DFT results

Q: What does transition-state theory on HSE06-D3(BJ)//r2SCAN+rVV10 give for the etch step (*Si)(*SiH)SiF2 + HF(g) + H2O(g) → (*SiH)SiF3 + *SiH + H2O(g) (HF breaking the Si-Si back bond, with H2O as the proton's relay; once the site has reacted with 1 HF) on Si(110), with one H on each top Si atom (1.25 nm² cell) (remark: r2SCAN+rVV10 missed its lab check on barriers)?
A: The log₁₀ of the surface reaction rate constant k (s⁻¹) from the adsorbed state at 25 °C is -4.2, the log₁₀ of the surface reaction rate constant k (s⁻¹) from the adsorbed state at 250 °C is 2.0 and the log₁₀ of the surface reaction rate constant k (s⁻¹) from the adsorbed state at 600 °C is 5.1.